Computed values

When orthorhombic BaSrSiO4 (space group #19) is calculated with r2SCAN shifted to the HSE06 gap, the onset of direct absorption at 1 per μm is 6.89 eV, the calculated onset above band gap is 0.26 eV, the onset of direct absorption at 10 per μm is 7.28 eV, the direct absorption at 589 nm is 0.00 per μm and the efficiency of an ideal solar cell 0.5 μm thick by direct absorption is 0.0 %. We ran r2SCAN on tetragonal HfTi2Nb (space group #123) and found that its magnetic moment is 0.00 μB/atom. When monoclinic K3LiPu2Se6 (space group #12) is calculated with r2SCAN+rVV10 shifted to the HSE06 gap, the refractive index at long wavelengths is 2.61, the electronic permittivity is 6.79, the refractive index at 589 nm is 2.91, the birefringence at long wavelengths is 0.591, the birefringence at 589 nm is 0.828 and the onset of direct absorption at 1 per μm is 1.44 eV. We ran r2SCAN+U on rhombohedral Ni5Cr(PO4)6 (space group #146) and found that its electrons per atom (filled shells, O 2p) is 5.0 and its band centre from the valence band top (filled shells, O 2p) is -3.21 eV.